Simulation summary

When the (010) surface of ScPdAu4 (C2/m) (17.3 Å film) is calculated with HSE12s, the density of states within about 0.2 eV of the Fermi energy is 0.348 states/eV per atom.
We ran PBEsol on a neutral Fe vacancy defect in Fe$_2$Ni$_7$ (P$\bar{6}$2m) (27-atom cell) and found that its average outward breathing displacement of the defect's nearest neighbours is -0.117 Å and its max. displacement of host atoms is 0.583 Å.